Computed values

Compound, Symmetry, System, Method, Remark, Result
In4Al19GeAs4Sb20, P3m1, -, sX-LDA, -, calculated HOMO-LUMO gap 0.000 eV
Ti2Sn2SSe7, P3m1, "neutral S-on-Se antisite (site 7 of 7), 36-atom cell", r2SCAN+D3(BJ), -, calculated HOMO-LUMO gap 0.168 eV
TiGeO4, Pmc21, "nitrogen atom occupying an oxygen lattice site (next to 2 Ge and 1 Ti), 1-in-16 replacement", r2SCAN50, -, calculated HOMO-LUMO gap 6.585 eV; total spin moment per cell 1 μB; maximum local spin moment 0.637 μB
anti-bixbyite zinc nitride, -, "cadmium atom occupying a zinc lattice site, 1-in-24 replacement", BEEF-vdW, -, calculated HOMO-LUMO gap 0.015 eV
ordered Cd0.25Zn0.75S0.625Te0.375, P3m1, -, DFT (PBEsol), -, calculated HOMO-LUMO gap 0.000 eV
Sn2TiO4, P42/mbc, "hydrogen atom occupying an oxygen lattice site (next to 1 Sn and 2 Ti), 1-in-16 replacement", ωB97X, -, calculated HOMO-LUMO gap 6.550 eV; total spin moment per cell 1 μB; maximum local spin moment 0.451 μB
NiVO4, Imma, "W substituting for V, 1 in 6", r2SCAN meta-GGA, -, calculated HOMO-LUMO gap 0.000 eV
Sr2ZrMnO6, Fm-3m, "F substituting for O, 1 in 24", r2SCAN0, not the ground state, calculated HOMO-LUMO gap 2.897 eV; total spin moment per cell 13 μB; maximum local spin moment 3.491 μB
In8As7Sb, I-42m, "Sn substituting for In (next to 3 As and 1 Sb), 1 in 16", HSE06 hybrid DFT, -, calculated HOMO-LUMO gap 0.000 eV
CsAg3Br6, P1, -, HSE06 hybrid DFT, "doubtful: the k-points may have missed a band edge, or a crossing of bands", calculated HOMO-LUMO gap 0.231 eV
chalcopyrite silver indium sulfide, I-42d, "titanium atom occupying an indium lattice site, 1-in-10 replacement", r2SCAN50, -, calculated HOMO-LUMO gap 4.315 eV; total spin moment per cell 1 μB; maximum local spin moment 0.899 μB
Mo2N3, Cm, -, HSE06 hybrid DFT, -, calculated HOMO-LUMO gap 0.000 eV
K2BaMnV2O8, P-3m1, "neutral missing potassium atom, calculated in a cell of 28 atoms", r2SCAN meta-GGA, -, calculated HOMO-LUMO gap 0.354 eV
YSc5AlN7, Cm, -, DFT (PBEsol), -, calculated HOMO-LUMO gap 0.071 eV
In5GaAs4Sb2, P3m1, "Ge substituting for As (site 1 of 4), 1 in 12", r2SCAN meta-GGA, -, calculated HOMO-LUMO gap 0.000 eV
B20 RuGe, P213, "Te substituting for Ge, 1 in 16", HSE06 hybrid DFT, -, calculated HOMO-LUMO gap 0.000 eV; total spin moment per cell 2 μB; maximum local spin moment 0.408 μB
Mo4S2SeTe5, P3m1, "As substituting for S (site 2 of 2), 1 in 6", vdW-DF-C09, -, calculated HOMO-LUMO gap 0.000 eV
half-Heusler TiPtGe, -, "ruthenium atom occupying a germanium lattice site, 1-in-8 replacement", DFT (PBEsol), -, calculated HOMO-LUMO gap 0.143 eV
KMnSbI6, P312, "neutral missing iodine atom, calculated in a cell of 27 atoms", HSEsol, -, calculated HOMO-LUMO gap 1.403 eV; total spin moment per cell 16 μB; maximum local spin moment 4.515 μB
ordered In0.375Ga0.625As0.875Sb0.125, P1, -, HSE06 hybrid DFT, -, calculated HOMO-LUMO gap 0.198 eV
YRhZn4, F-43m, "Hf substituting for Y, 1 in 4", DFT-LDA, -, calculated HOMO-LUMO gap 0.000 eV
Hg2Zn3S3Se2, R3m, "Br substituting for Se (site 1 of 2), 1 in 8", BEEF-vdW, -, calculated HOMO-LUMO gap 0.000 eV
tetragonal indium monotelluride, I4/mcm, -, OFR2, -, calculated HOMO-LUMO gap 0.094 eV
Pb3SnSe4, Cmmm, "bismuth atom occupying a lead lattice site (site 2 of 2), x_Bi = 16.7%", HSE12, -, calculated HOMO-LUMO gap 0.000 eV